PET-OMat-S (machine-learned potential) predicts that MgZnC2N4 (I212121) has an aggregate shear-wave velocity V_S of 2.725 km/s and a θ_D from elastic constants of 379.6 K.

PBEsol predicts that CoAlF6 (R-3) has an aggregate shear-wave velocity V_S of 3.557 km/s and a θ_D from elastic constants of 509.0 K.